Calculated properties

iron diindium tetraselenide (space group #121)
functional: DFT-r2SCAN
a-axis lattice constant: 5.812 Å
cell parameter along the c axis: 11.57 Å

Y-Fe-Al compound Y₂Fe₃Al (space group #166)
functional: DFT-HSE06
DOS near EF (about ±0.4 eV): 0.631 states/eV per atom
spin polarization near EF: -26.95 %
largest local magnetic moment (spin contribution): 3.037 Bohr magnetons

TaTi₂Si₃ (tantalum titanium silicide) (space group #10), (100) surface plane, 8.4 Å film
functional: DFT-r2SCAN
DOS near EF (about ±0.2 eV): 0.686 states/eV per atom

NaCrSe₂ (sodium chromium selenide) (space group #160), As at the Se position (AsSe) (site 2 of 2), 1 in 14
functional: DFT-r2SCAN
a-axis lattice constant: 3.725 Å
cell parameter along the c axis: 20.91 Å
average distance from the dopant site to its 3 nearest neighbors: 2.535 Å
volume change per atom: -0.226 %

Y₂PbTe₄ (yttrium lead telluride) (space group #12), (001) surface plane, 20.4 Å film
functional: BEEF-vdW
EA: 5.06 eV

Ba-Pd-Ga compound BaPd₂Ga (space group #194), (101̄0) surface plane, 11.4 Å film
functional: DFT-r2SCAN
average distance from each atom to its closest neighbor: 2.713 Å
vertical distance between the film's topmost and bottommost nuclei: 10.17 Å
smallest interatomic separation: 2.528 Å

HfZrAsP (space group P63mc), Se substituting for P, 1 in 8
functional: r2SCAN+SOC
remark: doubtful: it includes the strain energy of another functional's geometry
substitutional energy: 0.83 eV

CaPt₂AlSi (calcium platinum aluminum silicide) (space group #129), (100) surface plane, 12.4 Å film
functional: r2SCAN+SOC
remark: doubtful: it includes the strain energy of another functional's geometry
surface formation energy: 1.18 J/m²

AlB2-type vanadium diboride (space group #191), Cl at the B position (Cl_B), 1 in 16
functional: DFT-r2SCAN
a-axis lattice constant: 3.029 Å
cell parameter along the c axis: 3.212 Å
average distance from the dopant site to its 3 nearest neighbors: 2.192 Å
volume change per atom: 9.723 %

Hg₃Zn₁₂S₃As₂Se₁₀ (space group #8), close pair
functional: PET-OMat-S+D3(BJ) (machine-learned potential)
E_int of the pair (< 0 for attraction): -0.060 eV

Pt-Ag-Zn compound Pt₅AgZn₆ (space group #65), (010) surface plane, 18.0 Å film
functional: DFT-r2SCAN
DOS near EF (about ±0.2 eV): 0.275 states/eV per atom

MgGa₂S₂Se₂ (space group #1)
functional: DFT-PBEsol
directionally averaged hole effective mass (harmonic mean): 0.777 m0